{"formula": "ordered Cd0.5Zn0.5Te", "sg": "Fdd2", "xc": "DFT (PBEsol)", "theoretical band gap [eV]": 0.89}
{"formula": "CaB2Se4", "sg": "I4/m", "xc": "MS2", "volume [Å³ per atom]": 22.0}